DFT-PBEsol predicts that Sn3Ge7Si2 (Cm) has a ΔH_f of 0.08 eV atom⁻¹. hybrid DFT (HSE06) predicts that VZnGa (P6_3/mmc) (remark: doubtful: it includes the strain energy of another functional's geometry) has a ΔH_f of -0.20 eV atom⁻¹. DFT (LDA) predicts that LaMnSi (P4/nmm) (remark: doubtful: it includes the strain energy of another functional's geometry) has a ΔH_f of -0.45 eV atom⁻¹. DFT-PBEsol predicts that RuRhNiCu (Cmm2) has a ΔH_f of 0.29 eV atom⁻¹. DFT-PBEsol predicts that Pb7Se6Te (C2/m) has a ΔH_f of -0.51 eV atom⁻¹. DFT-PBEsol gives UNi5Al2 (I4/mmm) a ΔH_f of -0.35 eV atom⁻¹. BLYP predicts that IrNiCu9Al (P3m1) (remark: doubtful: it includes the strain energy of another functional's geometry) has a ΔH_f of 0.04 eV atom⁻¹. hybrid DFT (HSE06) gives AuInO2 (P6_3/mmc) (remark: doubtful: it includes the strain energy of another functional's geometry) a ΔH_f of -1.04 eV atom⁻¹. DFT (r2SCAN) predicts that FeCoGa (P63/mmc) has a ΔH_f of -0.09 eV atom⁻¹. hybrid DFT (HSE06) gives TiNiAgAl (F-43m) a ΔH_f of -0.15 eV atom⁻¹. DFT (LDA) predicts that ordered AlSb0.6As0.4 (C2) has a ΔH_f of -0.27 eV atom⁻¹. As measured, Mg2SiO4 (forsterite, Pnma) has a formation enthalpy of -520.4 kcal/mol, or -3.224 eV/atom (298 K). SOGGA predicts that Mg2SiO4 (P-3m1) has a ΔH_f of -2.80 eV atom⁻¹. DFT-PBEsol gives Mg3CdZn3O7 (R3m) a ΔH_f of -1.91 eV atom⁻¹. hybrid DFT (HSE06) predicts that Zn5In2S8 (I-4m2) has a ΔH_f of -0.83 eV atom⁻¹. DFT-PBEsol gives Ag2BiGaSe4 (C2/m) a ΔH_f of -0.26 eV atom⁻¹. DFT (r2SCAN) predicts that YZn2Ga6 (P6/mmm) has a ΔH_f of -0.07 eV atom⁻¹. PET-OMAD-S+D3(BJ) (machine-learned potential) predicts that Ga4B3As7 (R3m) has a ΔH_f of 0.03 eV atom⁻¹. DFT (r2SCAN) predicts that TaCoRu (P63/mmc) has a ΔH_f of -0.24 eV atom⁻¹. MS-PBEl gives RuNiF6 (R-3) a ΔH_f of -1.71 eV atom⁻¹. r2SCAN+rVV10 gives TaCoIrAl5 (P1) a ΔH_f of -0.37 eV atom⁻¹. PET-MAD-S 1.6 (machine-learned potential) predicts that Cd3Sn2SeTe4 (Imm2) has a ΔH_f of -0.39 eV atom⁻¹. In experiments on CuTlTe2 (phase not stated), the formation enthalpy is -72.6 kJ/mol (298 K, EMF). PET-MAD-S 1.6 (machine-learned potential) predicts that chalcopyrite CuTlTe2 has a ΔH_f of -0.20 eV atom⁻¹. DFT-PBEsol gives Sr6SnSiNF (F-43m) a ΔH_f of -1.11 eV atom⁻¹. DFT (r2SCAN) predicts that CdMg3S3Se (Amm2) has a ΔH_f of -1.40 eV atom⁻¹.